First-principles data

Crystal	Symmetry	Case	Method	Remark	Nuclear quadrupole coupling constant (NQCC) of gallium-69 [MHz]	Integrated spin magnetization in the atom's Voronoi volume [electrons]
wurtzite GaN	P6_3mc	Ru_Ga defect, charge -1, spin 2, about Cs symmetry, nucleus: Ga with 4 N at 1.90 to 1.96 Å, 3.24 Å from the atom with the most spin, mean of 2 alike	r²SCAN on HSE06 geometries	the ground state is unsure	-10.5	0.009